TiMo3C2N2 (P3m1), phosphorus atom occupying a carbon lattice site (next to 3 Mo and 3 Ti), 1 of 8 replaced by HSE06 → density of states within about 0.4 eV of the Fermi energy 0.217 states/eV per atom, spin polarization ratio near the Fermi energy -22.17 %, total magnetic moment per cell 3.887 Bohr magnetons, largest atomic spin magnetic moment 0.535 Bohr magnetons
Hf3Zr3IrSb2 (P31m) by LDA → density of states within about 0.4 eV of the Fermi energy 0.779 states/eV per atom
NbPdGe (P-62m), neutral palladium on the germanium site (next to 3 Nb and 6 Pd), supercell of 27 atoms by r²SCAN → density of states within about 0.4 eV of the Fermi energy 0.628 states/eV per atom
PdAu3Cu2Sn8 (Pm) by r²SCAN+D3(BJ)-ATM → density of states within about 0.4 eV of the Fermi energy 0.358 states/eV per atom
cubic perovskite BaMoO3 (Pm-3m), scandium atom occupying a barium lattice site, 25% Sc substitution by HSE06 (remark: doubtful: the cell's symmetry or starting geometry may have kept it from a lower structure) → density of states within about 0.4 eV of the Fermi energy 0.453 states/eV per atom
Cr3Si-type Ti3Pt, tantalum atom occupying a titanium lattice site, 1 of 24 replaced by HSE06 → density of states within about 0.4 eV of the Fermi energy 0.813 states/eV per atom
RhBi4 (C2/m), neutral bismuth-site vacancy, supercell of 30 atoms by vdW-DF-cx → density of states within about 0.4 eV of the Fermi energy 0.550 states/eV per atom
NbVW2 (F-43m), iron atom occupying a tungsten lattice site (next to 4 V and 4 W), 25% Fe substitution by r²SCAN+rVV10 → density of states within about 0.4 eV of the Fermi energy 0.610 states/eV per atom